Formula & Case & Functional & Remark & Result \\
\hline
(2×1)-reconstructed Si(100) with each dimer capped by one OH and one H (OH groups all on the same side of the row) & reaction Mo(CO)6 → Mo(CO)5* + CO, 10 Pa gas pressure, 1.18 nm² cell & transition-state theory on rev-vdW-DF2//r²SCAN+rVV10 & this method missed its lab check on sticking probabilities & log10 of the net rate per site in s⁻¹ at 150 °C, ignoring competing reactions -11.6; log10 of the net rate per site in s⁻¹ at 250 °C, ignoring competing reactions -9.4; log10 of the net rate per site in s⁻¹ at 350 °C, ignoring competing reactions -7.9; log10 of the net rate per site in s⁻¹ at 450 °C, ignoring competing reactions -6.8 \\
amorphous SiO$_2$ with 4.1×10¹⁴ OH/cm² & reaction [C4H10O3P]* + Ru(tmm)(CO)3 → [C4H10O3P]Ru(tmm)(CO)2* + CO (Ru(tmm)(CO)3 = tricarbonyl(trimethylenemethane)ruthenium) at a full inhibitor layer of butylphosphonic acid (bound by BuPO3H2 + OH* → PC4H10O3* + H2O; 3.4 per nm²), less one molecule per cell,, 10 Pa gas pressure, 1.45 nm² cell & transition-state theory on optB88-vdW//r²SCAN+rVV10 & not checked against measurements; an unconfirmed saddle; one patch of a glass that a learned potential made; the slab has a lower form; with estimated vibrations & log10 of the net rate per site in s⁻¹ at 150 °C, ignoring competing reactions -10.3; log10 of the net rate per site in s⁻¹ at 250 °C, ignoring competing reactions -8.6; log10 of the net rate per site in s⁻¹ at 350 °C, ignoring competing reactions -7.5 \\
Ru(0001) (clean surface) & reaction Ru(tmm)(CO)3 → Ru(tmm)(CO)2* + CO* (Ru(tmm)(CO)3 = tricarbonyl(trimethylenemethane)ruthenium) at a full inhibitor layer of thiophene (bound by thiophene → C4H4S*; 2.5 per nm²), less one molecule per cell,, 10 Pa gas pressure, 1.57 nm² cell & transition-state theory on r²SCAN+rVV10 & not checked against measurements; from a constrained structure, not a true saddle; the inhibitors move aside, over an unknown barrier; the top may be a constrained point on the way into the layer; with estimated vibrations & log10 of the net rate per site in s⁻¹ at 150 °C, ignoring competing reactions 3.5; log10 of the net rate per site in s⁻¹ at 250 °C, ignoring competing reactions 2.7; log10 of the net rate per site in s⁻¹ at 350 °C, ignoring competing reactions 2.1 \\
amorphous Si3N4 with 4.3 NH2 and 4.3 NH per nm² & reaction N-H* + Hf(OtBu)4 → N-Hf(OtBu)3* + tBuOH (Hf(OtBu)4 = tetrakis(tert-butoxo)hafnium) at a full inhibitor layer of acetic acid (bound by AcOH + NH2* → C2H3O2* + NH3; 4.3 per nm²), 1.16 nm² cell, gas at 10 Pa & transition-state theory on r²SCAN+rVV10 & not checked against measurements; crowded by its periodic images; from a constrained structure, not a true saddle; its edge-sharing tetrahedra may be unusually reactive; one patch of a glass that a learned potential made; the slab has a lower form; with estimated vibrations & log10 of the net rate per site in s⁻¹ at 150 °C, ignoring competing reactions -25.3; log10 of the net rate per site in s⁻¹ at 250 °C, ignoring competing reactions -21.8; log10 of the net rate per site in s⁻¹ at 350 °C, ignoring competing reactions -19.4 \\
Cu(111) (clean surface) & reaction Hf(NEtMe)4 → C12H31HfN4* + H* (by C-H scission; Hf(NEtMe)4 = tetrakis(ethylmethylamido)hafnium) at a full inhibitor layer of 3-hexyne (bound by hexyne → C6H9* + ½ H2; 2.7 per nm²), 10 Pa gas pressure, 1.48 nm² cell & transition-state theory on rev-vdW-DF2//r²SCAN+rVV10 & not checked against measurements; a product has no bond to the surface, and might desorb; an unconfirmed saddle; assumes that the H is carried off; the inhibitors move aside, over an unknown barrier; with estimated vibrations & log10 of the net rate per site in s⁻¹ at 150 °C, ignoring competing reactions -14.5; log10 of the net rate per site in s⁻¹ at 250 °C, ignoring competing reactions -12.6; log10 of the net rate per site in s⁻¹ at 350 °C, ignoring competing reactions -11.2 \\
Mo(110) (clean surface) & reaction MoOF4 → MoF4* + O* at a full inhibitor layer of aniline (bound by aniline → C6H6N* + ½ H2; 2.6 per nm²), 10 Pa gas pressure, 1.54 nm² cell & transition-state theory on rev-vdW-DF2//r²SCAN+rVV10 & not checked against measurements; an unconfirmed saddle; each molecule is taken to wait as the bound ion; its electronic state is in doubt; the adsorbed precursor is ionized, so this holds only at about one per cell; the product can fall back, so it assumes a further step that takes 1 s; with estimated vibrations & log10 of the net rate per site in s⁻¹ at 250 °C, ignoring competing reactions -6.3; log10 of the net rate per site in s⁻¹ at 400 °C, ignoring competing reactions -7.1; log10 of the net rate per site in s⁻¹ at 550 °C, ignoring competing reactions -8.2 \\
bare W(110) & reaction Hf(NMe2)4 → Hf(NMe2)3* + NMe2* (Hf(NMe2)4 = tetrakis(dimethylamido)hafnium) at a full inhibitor layer of diethyl sulfide (bound by Et2S → C2H5S* + C2H5*; 2.7 per nm²), 1.48 nm² cell, gas at 10 Pa & transition-state theory on r²SCAN+rVV10 & not checked against measurements; the inhibitors move aside, over an unknown barrier; the product can fall back, so it assumes a further step that takes 1 s; with estimated vibrations & log10 of the net rate per site in s⁻¹ at 150 °C, ignoring competing reactions -32.0; log10 of the net rate per site in s⁻¹ at 250 °C, ignoring competing reactions -29.7; log10 of the net rate per site in s⁻¹ at 350 °C, ignoring competing reactions -28.1 \\
amorphous WO3 with 4.1 OH per nm² (a model of tungsten's native oxide), carrying the product of O-H* + MoO2Cl2 → O-MoO2Cl* + HCl & reaction MoO2Cl* + H2 → MoHOCl(OH)*, 1.46 nm² cell, gas at 10 Pa & transition-state theory on r²SCAN+rVV10 & not checked against measurements; one patch of a glass that a learned potential made; the precursor's own reaction is doubtful; the product can fall back, so it assumes a further step that takes 1 s; with estimated vibrations & log10 of the net rate per site in s⁻¹ at 150 °C, ignoring competing reactions -19.2; log10 of the net rate per site in s⁻¹ at 250 °C, ignoring competing reactions -17.7; log10 of the net rate per site in s⁻¹ at 350 °C, ignoring competing reactions -16.7; log10 of the net rate per site in s⁻¹ at 450 °C, ignoring competing reactions -16.0 \\
amorphous HfO$_2$ with 6.7×10¹⁴ OH/cm² & reaction O-H* + APTES → O-Si(OEt)2(C3H8N)* + EtOH (APTES = (3-aminopropyl)triethoxysilane), 10 Pa gas pressure, 1.19 nm² cell & transition-state theory on rev-vdW-DF2//r²SCAN+rVV10 & this method missed its lab check on sticking probabilities; one patch of a glass that a learned potential made; with estimated vibrations & log10 of the net rate per site in s⁻¹ at 150 °C, ignoring competing reactions 1.1; log10 of the net rate per site in s⁻¹ at 250 °C, ignoring competing reactions 2.0; log10 of the net rate per site in s⁻¹ at 350 °C, ignoring competing reactions 0.8; log10 of the net rate per site in s⁻¹ at 450 °C, ignoring competing reactions 0.0 \\
amorphous TiO$_2$ with 4.1×10¹⁴ OH/cm² & reaction O-[C4H12NSi]* + MoCl5 → O-MoCl4* + [C4H12NSi]Cl* at a full inhibitor layer of bis(dimethylamino)dimethylsilane (bound by SiMe2(NMe2)2 + H* → SiC4H12N* + C2H7N; 2.0 per nm²), 10 Pa gas pressure, 1.46 nm² cell & transition-state theory on HSE06-D3(BJ)//r²SCAN+rVV10 & not checked against measurements; its electronic state is in doubt; one patch of a glass that a learned potential made; the adsorbed precursor is ionized, so this holds only at about one per cell; the product can fall back, so it assumes a further step that takes 1 s; with estimated vibrations & log10 of the net rate per site in s⁻¹ at 250 °C, ignoring competing reactions -3.7; log10 of the net rate per site in s⁻¹ at 400 °C, ignoring competing reactions -6.0; log10 of the net rate per site in s⁻¹ at 550 °C, ignoring competing reactions -7.5 \\
Co(0001) (clean surface) & reaction HfCl4 → HfCl3* + Cl* at a full inhibitor layer of bis(dimethylamino)dimethylsilane (bound by SiMe2(NMe2)2 → SiC6H17N2* + ½ H2; 0.7 per nm²), 10 Pa gas pressure, 1.47 nm² cell & transition-state theory on rev-vdW-DF2//r²SCAN+rVV10 & not checked against measurements; the product can fall back, so it assumes a further step that takes 1 s; with estimated vibrations & log10 of the net rate per site in s⁻¹ at 150 °C, ignoring competing reactions 1.2; log10 of the net rate per site in s⁻¹ at 250 °C, ignoring competing reactions 1.2; log10 of the net rate per site in s⁻¹ at 350 °C, ignoring competing reactions 1.2 \\
bare TiN(100) & reaction MoCl5 → MoCl4* + Cl* at a full inhibitor layer of trimethoxy(phenyl)silane (bound by SiPh(OMe)3 → SiC8H11O2* + CH3O*; 1.1 per nm²), 1.78 nm² cell, gas at 10 Pa & transition-state theory on r²SCAN+rVV10 & not checked against measurements; its electronic state is in doubt; the product can fall back, so it assumes a further step that takes 1 s; with estimated vibrations & log10 of the net rate per site in s⁻¹ at 250 °C, ignoring competing reactions -4.5; log10 of the net rate per site in s⁻¹ at 400 °C, ignoring competing reactions -3.4; log10 of the net rate per site in s⁻¹ at 550 °C, ignoring competing reactions -2.7 \\
amorphous Al2O3 with 7.2 OH per nm² & reaction O-[C3H7Cl2Si]* + MoCl5 → O-MoCl4* + [C3H7Cl2Si]Cl at a full inhibitor layer of trichloro(propyl)silane (bound by Si(nPr)Cl3 + H* → SiC3H7Cl2* + HCl; 2.7 per nm²), less one molecule per cell,, 1.11 nm² cell, gas at 10 Pa & transition-state theory on HSE06-D3(BJ)//r²SCAN+rVV10 & not checked against measurements; an unconfirmed saddle; one patch of a glass that a learned potential made; the slab has a lower form; with estimated vibrations & log10 of the net rate per site in s⁻¹ at 250 °C, ignoring competing reactions -3.6; log10 of the net rate per site in s⁻¹ at 400 °C, ignoring competing reactions -2.6; log10 of the net rate per site in s⁻¹ at 550 °C, ignoring competing reactions -2.3 \\
Cu$_2$O(100) with a bridging OH density of 5.6 nm⁻², as a model of the native oxide on Cu & reaction O-H* + HfCpCl3 → O-Hf(C5H5)Cl2* + HCl (HfCpCl3 = trichloro(cyclopentadienyl)hafnium), 10 Pa gas pressure, 1.43 nm² cell & transition-state theory on HSE06-D3(BJ)//r²SCAN+rVV10 & r2SCAN+rVV10 missed its lab check on sticking probabilities; includes a rearrangement of the surface & log10 of the net rate per site in s⁻¹ at 150 °C, ignoring competing reactions 4.1; log10 of the net rate per site in s⁻¹ at 250 °C, ignoring competing reactions 4.1; log10 of the net rate per site in s⁻¹ at 350 °C, ignoring competing reactions 4.0; log10 of the net rate per site in s⁻¹ at 450 °C, ignoring competing reactions 3.8 \\
amorphous Ta$_2$O$_5$ with 4.7×10¹⁴ OH/cm² & reaction [C4H9O3P]H* + MoO2Cl2 → [C4H9O3P]MoO2Cl* + HCl at a full inhibitor layer of butylphosphonic acid (bound by BuPO3H2 + OH* → PC4H10O3* + H2O; 4.7 per nm²), 10 Pa gas pressure, 1.27 nm² cell & transition-state theory on HSE06-D3(BJ)//r²SCAN+rVV10 & not checked against measurements; one patch of a glass that a learned potential made; the slab has a lower form; with estimated vibrations & log10 of the net rate per site in s⁻¹ at 250 °C, ignoring competing reactions -6.4; log10 of the net rate per site in s⁻¹ at 400 °C, ignoring competing reactions -5.0; log10 of the net rate per site in s⁻¹ at 550 °C, ignoring competing reactions -4.1 \\